crystal; symmetry; system; functional; result
InSeF; C2/m; n-type conduction; r2SCAN with spin–orbit coupling; "S at carrier concentration 1e+18 cm⁻³ and T = 900 K -463 μV/K; S at carrier concentration 1e+19 cm⁻³ and T = 900 K -270 μV/K; S at carrier concentration 1e+20 cm⁻³ and T = 900 K -107 μV/K"
BaCuScSe₃; Cmcm; calculated at 300 K; r2SCAN; "lattice thermal conductivity (k_L) 2.3 W/m-K; isotopically pure κ_ph 2.3 W/m-K; κ_ph with boundary scattering for 100 nm grains 1.8 W/m-K; lattice thermal diffusivity (D_lat) 1.4 mm²/s; constant-volume heat capacity 1.65 MJ/(m³ K); heat-capacity-weighted phonon–phonon linewidth in per cent of frequency 2.5"
Ba₃Al₂As₄; Pnma; -; r2SCAN+rVV10; "r.m.s. amplitude of vibration of barium parallel to the a axis at 298 K 0.113 Å; rms vibrational amplitude of Ba in the b direction at 298 K 0.113 Å; r.m.s. amplitude of thermal vibration of Ba along the c-axis at T = 298 K 0.107 Å; r.m.s. amplitude of vibration of aluminum parallel to the a axis at 298 K 0.100 Å; rms vibrational amplitude of Al in the b direction at 298 K 0.094 Å; r.m.s. amplitude of thermal vibration of Al along the c-axis at T = 298 K 0.097 Å"
FeCrO₃; R3̄; calculated at 600 K; r2SCAN+U; "frequency below which phonons contribute 50% of κ_L 95 cm-1; frequency below which phonons contribute 90% of κ_L 246 cm-1"
yttrium scandate; P6₃cm; -; r2SCAN; "ε_∞ 3.97; ionic permittivity 11.1; refractive index (RI) 1.99; Δn 0.055; R (below E_g) 0.110; electronic polarizability 7.94 Å³ per formula unit"
BaSiTeO₆; P312; -; r2SCAN; "ε_∞ 3.17; ionic permittivity 6.25; refractive index (RI) 1.78; Δn 0.095; R (below E_g) 0.079; electronic polarizability 12.6 Å³ per formula unit"
RbGeIO₆; P312; calculated at 300 K; r2SCAN; "cubic anharmonic force as a percentage of the harmonic force at classical thermal displacements 12; Γ_4ph as a percentage of Γ_total for heat-carrying phonons 11; tunnelling contribution as a percentage of thermal conductivity 2"
Y₃Sc₂Cu₃; Immm; -; r2SCAN; energy below which phonons contribute half of the electrical resistivity at 77 K 10 meV